First-principles data

DFT (LDA) predicts that InGa6P7 [I-4m2] (with the lattice vectors of InGa6As7) has a calculated Eg of 0.48 eV.
mBJ gives InAl2NP2 [I-4m2] (-3% axial strain in the [001] direction) a calculated min. direct gap of 1.311 eV.
DFT (r2SCAN) predicts that coesite (SiO2) (+1.2% isotropic strain within the (100) plane) has a min. optical phonon freq. at Γ (imag. as negative) of 79.52 cm^-1, an average high-frequency dielectric constant of 2.522 and a mean long-wavelength refractive index of 1.588. In the lab, unstrained SiO2 (amorphous) shows an electronic permittivity of 2.1. In the lab, unstrained SiO2 (coesite, monoclinic, C2/c) shows a refractive index of 1.599 (at 589 nm).
EAM (force field) gives AgAl5 [P2/m] (remark: without LO-TO splitting) a highest-frequency Γ mode without LO–TO splitting of 284 cm^-1.
HSE06+D3 predicts that CuC2N3 [Cmcm] has a calculated Eg of 3.88 eV.
sX-LDA predicts that SrAgCu2 [R-3m] has a calculated Eg of 0.00 eV.
TASK predicts that CaCdSn2O6 [Imm2] (remark: doubtful) has a hole conductivity effective mass (directional harmonic mean) of 1.936 m_0.
DFT (LDA) gives Al4AsSbBi2 [P2/m] (at 1 GPa) a calculated Eg of 0.00 eV.
hybrid DFT (HSE06) predicts that Li2AgGa3O6 [C2/m] has an enthalpy of formation of -1.65 eV/atom.
HSE12 predicts that ScPtCuIn [F-43m] has a mean atomic volume of 17.0 Å³/atom.
DFT (LDA) predicts that Mg2CdTe3 [Cc] has an enthalpy of formation of -0.63 eV/atom.
DFT (PBEsol) gives TaNb5C6 [P-6] (remark: doubtful: the cell and its end members may not have kept one structure) a mixing energy relative to TaC and NbC in the P-62m structure of -8.479 meV/atom.
AM05 gives Ge3SiO8 [R-3] a calculated Eg of 1.66 eV.
r²SCAN+rVV10 predicts that Ti3VNiZn [Imm2] has a mean atomic volume of 14.5 Å³/atom.
DFT (r2SCAN) gives Ga3NP2 [C222] a min. optical phonon freq. at Γ (imag. as negative) of 105.7 cm^-1, a Tr(κL)/3 at room temperature of 47.32 W/m·K and a mean κ_lat of the monoisotopic crystal at room temperature of 48.81 W/m·K.
revTPSS predicts that Pt2Cu3Al3 [P-62m] has a mean atomic volume of 13.8 Å³/atom.
DFT (r2SCAN) gives Ba2N2H [C2/c] a mean atomic volume of 20.8 Å³/atom.
PET-OMat-S (machine-learned potential) gives TiCoCuSn [F-43m] an enthalpy of formation of -0.25 eV/atom.
DFT (LDA) gives YRuAl [P-6m2] an enthalpy of formation of -0.41 eV/atom.
AM05 gives VMoSb4 [Cm] a near-Fermi-level density of states (DOS, window half-width ≈ 0.2 eV) of 0.585 states/eV per atom.
DFT (PBEsol) gives TaRuAl [Imma] an elastic-constant Debye temperature TD of 372.3 K.
rVV10 gives Mg2Ta2IBr7 [Cm] an enthalpy of formation of -1.08 eV/atom.
r²SCAN0 predicts that RbIF6 [R-3m] has a calculated Eg of 6.20 eV.
DFT (r2SCAN) gives Ca2N2F [C2/c] a min. optical phonon freq. at Γ (imag. as negative) of 143.7 cm^-1.
vdW-DF-cx predicts that Hf2N [Pnnm] has a near-Fermi-level density of states (DOS, window half-width ≈ 0.2 eV) of 0.465 states/eV per atom.
DFT (PBEsol) gives NaCuS [P6_3/mmc] an electron effective mass of 0.09 m_0.
DFT (r2SCAN) gives Fr5CuO2Po [P4/mmm] (+0.5% axial strain in the [110] direction) a min. optical phonon freq. at Γ (imag. as negative) of 26.23 cm^-1.
DFT (PBEsol) predicts that KNaCdO2 [C2/m] has a Voigt–Reuss–Hill shear modulus of 20.90 GPa, an isotropic Young's modulus in the Voigt–Reuss–Hill (VRH) scheme of 52.63 GPa, a νH of 0.259, a polycrystalline longitudinal elastic wave velocity vl of 3.995 km/s and an isotropic aggregate VS of 2.278 km/s.
DFT (PBEsol) predicts that Ca2PF [Pmmn] (+3% biaxial strain in the (001) plane, other dimensions held) (remark: without LO-TO splitting) has a highest-frequency Γ mode without LO–TO splitting of 309 cm^-1.
DFT (PBEsol) gives Cd3Zn4Se7 [R3m] (+1% isotropic strain within the (0001) plane) an energy difference ΔE with respect to the unstrained lattice of 1.540 meV/atom and a mean in-plane stress σ∥ (positive = tensile) of 0.989 GPa.
GAM gives ZnAl4As4S [R3m] an enthalpy of formation of -0.01 eV/atom.
DFT (PBEsol) gives TiMoCN [P31m] a mean atomic volume of 10.6 Å³/atom.